RbK2Br3 in P-3m1, no. 164 by r2SCAN+rVV10 => mean on site force constant (Rb) 33 N/m, mean on site force constant (K) 31 N/m, mean on site force constant (Br) 31 N/m
Sr$_{3}$Bi$_{2}$Se$_{6}$ in R-3m, no. 166 by r2SCAN+rVV10 => mean on site force constant (Sr) 83 N/m, mean on site force constant (Bi) 80 N/m, mean on site force constant (Se) 74 N/m
YZnSn in P6$_{3}$/mmc, no. 194 by r2SCAN meta-GGA => mean on site force constant (Y) 98 N/m, mean on site force constant (Zn) 92 N/m, mean on site force constant (Sn) 121 N/m
stannite Cu$_{2}$CdGeSe$_{4}$ in I-42m, no. 121 by r2SCAN meta-GGA => mean on site force constant (Cu) 61 N/m, mean on site force constant (Cd) 82 N/m, mean on site force constant (Ge) 185 N/m, mean on site force constant (Se) 131 N/m
Ga$_{7}$AlAs$_{8}$ in F-43m, no. 216 by r2SCAN meta-GGA => mean on site force constant (Ga) 152 N/m, mean on site force constant (Al) 165 N/m, mean on site force constant (As) 180 N/m
Mn4Si7 in P-4c2 by r2SCAN meta-GGA => mean on site force constant (Mn) 322 N/m, mean on site force constant (Si) 205 N/m
Pd$_{5}$Cu$_{5}$B$_{2}$ in F-43m, no. 216 by r2SCAN meta-GGA => mean on site force constant (Pd) 152 N/m, mean on site force constant (Cu) 104 N/m, mean on site force constant (B) 116 N/m
titanite-type CaAlSiO$_{4}$F by r2SCAN meta-GGA => mean on site force constant (Ca) 150 N/m, mean on site force constant (Al) 342 N/m, mean on site force constant (Si) 733 N/m, mean on site force constant (O) 311 N/m, mean on site force constant (F) 194 N/m
FeOF in P4$_{2}$/m, no. 84 by r2SCAN+U => mean on site force constant (Fe) 274 N/m, mean on site force constant (O) 232 N/m, mean on site force constant (F) 104 N/m
Y$_{2}$Hf$_{2}$O$_{7}$ pyrochlore by r2SCAN meta-GGA => mean on site force constant (Y) 160 N/m, mean on site force constant (Hf) 379 N/m, mean on site force constant (O) 201 N/m
La$_{3}$Cu$_{3}$Bi$_{4}$ in I-43d, no. 220 by r2SCAN+rVV10 => mean on site force constant (La) 94 N/m, mean on site force constant (Cu) 66 N/m, mean on site force constant (Bi) 104 N/m
SrCaMgSi$_{2}$O$_{7}$ in P2$_{1}$, no. 4 by r2SCAN meta-GGA => mean on site force constant (Sr) 113 N/m, mean on site force constant (Ca) 103 N/m, mean on site force constant (Mg) 241 N/m, mean on site force constant (Si) 765 N/m, mean on site force constant (O) 300 N/m
K$_{4}$PtAs$_{2}$ in R-3m, no. 166 by r2SCAN+rVV10 => mean on site force constant (K) 26 N/m, mean on site force constant (Pt) 144 N/m, mean on site force constant (As) 98 N/m
YAu2Si2 in I4/mmm by r2SCAN meta-GGA => mean on site force constant (Y) 71 N/m, mean on site force constant (Au) 88 N/m, mean on site force constant (Si) 152 N/m
SrBi$_{3}$ in Pm-3m, no. 221 by r2SCAN+rVV10 => mean on site force constant (Sr) 52 N/m, mean on site force constant (Bi) 39 N/m
BaZn(CN$_{2}$)$_{2}$ in Pbca, no. 61 by r2SCAN meta-GGA => mean on site force constant (Ba) 82 N/m, mean on site force constant (Zn) 168 N/m, mean on site force constant (C) 869 N/m, mean on site force constant (N) 494 N/m